DFT results

| compound | symmetry | theory | enthalpy of formation [eV/atom] |
|---|---|---|---|
| InSnGeAs | R3m, No. 160 | r2SCAN+rVV10 | -0.14 |
| TiRhPt₆BeSi | Imm2, No. 44 | r2SCAN | -0.79 |
| Ni₂Co₃O₉ | P-1, No. 2 | r2SCAN | -1.06 |
| Cs₃AsTe₃ | C2/c, No. 15 | r2SCAN+rVV10 | -0.94 |
| La₂Zn₃Al₅ | P4mm, No. 99 | PBEsol | -0.44 |
| Tl2Ba2Bi2Mg11F34 | P-1 | r2SCAN | -3.52 |
| ordered Sr₀.₅Ca₀.₅CoN | P4/mmm, No. 123 | r2SCAN | -0.62 |
| CuBe₂CoO₄ | R-3m, No. 166 | r2SCAN+U | -2.04 |
| AuGe | Cmcm, No. 63 | r2SCAN | 0.13 |
| K2Na2BeP2 | R-3m | r2SCAN | -0.50 |
| KBaBiWO6 | P21/m | r2SCAN | -2.32 |
| IrTe₂ | P-3m1, No. 164 | optB88-vdW | -0.24 |
| Mg2NiO3 | C2/m | r2SCAN+U | -2.45 |
| CaPtAuRhO₆ | P2/m, No. 10 | r2SCAN | -1.21 |
| Sc2In2N | R-3m | r2SCAN | -1.05 |
| AgBe₂AlTe₄ | I-4, No. 82 | r2SCAN+rVV10 | -0.40 |
| RbPd2P2 | P4/mmm | r2SCAN | -0.49 |
| Cr₄TiMoN₆ | Pmmn, No. 59 | r2SCAN | -0.97 |
| LaY(BO₃)₂ | P2₁/c, No. 14 | r2SCAN | -3.33 |
| Nb₂Si₂P₅ | R3m, No. 160 | r2SCAN+D4 | -0.56 |
| CsPt₂SnGe | I4mm, No. 107 | PBEsol | -0.43 |
| BiVTeO₆ | P-42₁m, No. 113 | r2SCAN | -1.65 |
| Hf5Si3B | P63/mcm | PBEsol | -0.84 |
| PF3 | P213 | optB86b-vdW | -2.40 |